First-principles data

| formula | space group | system | functional | O surface-atom displacement along the outward normal, referenced to the slab center [angstrom] |
|---|---|---|---|---|
| KScO2 | R-3m | (10-14)-oriented surface, O termination above KSc | r2SCAN meta-GGA | -0.10 |